Calculations on the isolated neutral Sb–Re diatomic system (lowest electronic state found, spin-unrestricted) with scalar-relativistic LDA (remark: unlike r2SCAN's) yield a net unpaired electron count at an internuclear distance of 0.45 Å of 2, a net unpaired electron count at an internuclear distance of 1.8 Å of 2 and a net unpaired electron count at an internuclear distance of 2.4 Å of 2.
Calculations on the isolated neutral Mn–Sn diatomic system (lowest electronic state found, spin-unrestricted) with scalar-relativistic r2SCAN (remark: spin-contaminated, so the true ground state's may differ) yield a net unpaired electron count at an internuclear distance of 2 Å of 3, a net unpaired electron count at an internuclear distance of 2.2 Å of 3 and a net unpaired electron count at an internuclear distance of 2.4 Å of 3.
Calculations on the isolated neutral Cr–Pb diatomic system (lowest electronic state found, spin-unrestricted) with scalar-relativistic r2SCAN (remark: spin-contaminated, so the true ground state's may differ) yield a net unpaired electron count at an internuclear distance of 1.5 Å of 4, a net unpaired electron count at an internuclear distance of 1.6 Å of 4, a net unpaired electron count at an internuclear distance of 1.8 Å of 4, a net unpaired electron count at an internuclear distance of 2 Å of 4, a net unpaired electron count at an internuclear distance of 2.2 Å of 4 and a net unpaired electron count at an internuclear distance of 2.4 Å of 4.
With scalar-relativistic r2SCAN, we obtain for an isolated pair of neutral Ru and Pd atoms (lowest electronic state found, spin-unrestricted) a net unpaired electron count at an internuclear distance of 1.5 Å of 2, a net unpaired electron count at an internuclear distance of 1.6 Å of 2, a net unpaired electron count at an internuclear distance of 1.8 Å of 4, a net unpaired electron count at an internuclear distance of 2 Å of 4 and a net unpaired electron count at an internuclear distance of 2.2 Å of 4.
With scalar-relativistic r2SCAN, we obtain for the isolated neutral B–Al diatomic system (lowest electronic state found, spin-unrestricted) (remark: spin-contaminated, so the true ground state's may differ) a net unpaired electron count at an internuclear distance of 1.3 Å of 2, a net unpaired electron count at an internuclear distance of 1.4 Å of 2, a net unpaired electron count at an internuclear distance of 1.5 Å of 2, a net unpaired electron count at an internuclear distance of 1.6 Å of 2 and a net unpaired electron count at an internuclear distance of 1.8 Å of 2.
With scalar-relativistic PBE0, we obtain for the isolated neutral Tc–Pd diatomic system (lowest electronic state found, spin-unrestricted) (remark: unlike r2SCAN's) a net unpaired electron count at an internuclear distance of 1.6 Å of 1.
With scalar-relativistic CCSD(T), we obtain for the isolated neutral Fe–Y diatomic system (lowest electronic state found, spin-unrestricted) (remark: less sure, as one determinant describes the pair poorly; unlike r2SCAN's) a net unpaired electron count at an internuclear distance of 2 Å of 3.
With scalar-relativistic Hartree-Fock, we obtain for the isolated neutral Rh–Lu diatomic system (lowest electronic state found, spin-unrestricted) (remark: unlike r2SCAN's) a net unpaired electron count at an internuclear distance of 0.8 Å of 0.00.